Within PET-OMAD-S (machine-learned potential), SiTaV (space group I4/mmm, No. 139) is found to have a lowest optical phonon at the zone centre (negative if imaginary) of 125.4 cm⁻¹. C2Cr3N3Ta2 (space group P3m1, No. 156) was studied in SCAN+rVV10, where its density of states within about 0.2 eV of the Fermi level equals 0.235 states/eV per atom. Within WC, Co2GeNi2Si (space group P4mm, No. 99) is found to have a density of states within about 0.2 eV of the Fermi level of 1.166 states/eV per atom, a spin polarisation near the Fermi level of -37.73 % and a largest spin moment on one atom of 0.367 μB. GaNi4SbZr2 (space group P-3m1, No. 164) (uniaxial strain ε = -2% along [1-100]) was studied in r2SCAN+rVV10, where its calculated band gap equals 0.00 eV. GeLi2Se4Zn (space group Pmn2_1, No. 31) was studied in PET-OMAD-S (machine-learned potential), where its shear modulus (Hill average) equals 14.29 GPa, its Young's modulus (Hill average) equals 37.96 GPa, its Poisson's ratio (Hill average) equals 0.328, its longitudinal speed of sound in a polycrystal equals 3.625 km/s, its transverse speed of sound in a polycrystal equals 1.835 km/s and its elastic Debye temperature equals 215.8 K. Within PET-OMAD-S (machine-learned potential), Al4AsGa2P5 (space group P3m1, No. 156) is found to have a shear modulus (Hill average) of 42.01 GPa, a Young's modulus (Hill average) of 107.0 GPa, an elastic constant C11 of 143.0 GPa, an elastic constant C12 of 50.61 GPa, an elastic constant C13 of 41.54 GPa and an elastic constant C33 of 152.9 GPa. Within sX-LDA, C6H8N8S8 (space group C2/m) (at 3 GPa) is found to have a calculated band gap of 0.00 eV. Within r²SCAN, Cu3Fe4Pt2 (space group Imm2, No. 44) is found to have a volume of 12.8 Å³ per atom. HfTe4Ti (space group P2/c, No. 13) was studied in HSE06+D3(BJ) (remark: doubtful: it includes the strain energy of another functional's geometry), where its energy relative to the P2/m order equals -0.928 meV/atom. Within GGA-PBEsol, AuMgPtTa (space group P4/nmm, No. 129) is found to have a volume of 16.5 Å³ per atom. Within PET-OMAD-S (machine-learned potential), PdV5 (space group C2/m, No. 12) (-2.25% biaxial strain parallel to (001), zero out-of-plane strain) is found to have an energy relative to the unstrained cell of 17.78 meV/atom and a mean in-plane stress, positive in tension of -10.11 GPa. Ag2S3 (space group Fdd2) was studied in HSEsol, where its calculated smallest direct gap equals 1.959 eV. Ca4Au3Sb (space group I4/mmm) was studied in HSE12s, where its volume equals 25.5 Å³ per atom. AuCo8Hf3 (space group R3m, No. 160) was studied in MACE-MPA-0 (machine-learned potential), where its elastic constant C44 equals 61.91 GPa, its Poisson's ratio (Hill average) equals 0.336, its longitudinal speed of sound in a polycrystal equals 4.657 km/s, its transverse speed of sound in a polycrystal equals 2.316 km/s and its elastic Debye temperature equals 325.3 K. Rn (space group Im-3m) was studied in HSE06+D3, where its lattice constant a equals 5.357 Å, its density equals 4.796 g/cm³, its mean distance to the nearest neighbour equals 4.639 Å, its shortest distance from Rn to its first shell of neighbours equals 4.639 Å and its longest distance from Rn to its first shell of neighbours equals 4.639 Å. Zn3CdGe4As6Sb2 (space group P1) was studied in SevenNet-0 (machine-learned potential) (remark: without LO-TO splitting), where its top optical phonon equals 220 cm⁻¹.